Computed values

Compound & System & Method & Remark & Length of the breaking C-H bond in the transition state [Å] & ν_imag of the transition state (magnitude, slab frozen) [cm^-1] & net Bader charge on the adsorbate in the activated complex [e] & ZPE difference between transition state and initial state [eV] \\
\hline
the reaction Ir(CH2CHCHCH2)(Cp)* → Ir(CH2CHCCH2)(Cp)* + H* on Ir(111) precovered with 5.6 NH per nm² & 1.61 nm² cell & rev-vdW-DF2 & the layer has a lower arrangement that the search missed; counts from the reactant's rearranged layer; the top may be too high, as its layer is in a higher form than the reactant's; the search may have missed a lower arrangement of the layer & 1.41 & 445 & -0.06 & -0.18 \\